DFT results

Q: What does PBEsol give for InAu2Mg3Ge3 (Cm, monoclinic)?
A: The mean Ge–neighbor distance (4 nearest neighbors) is 2.612 Å and the mean In–neighbor distance (4 nearest neighbors) is 2.757 Å.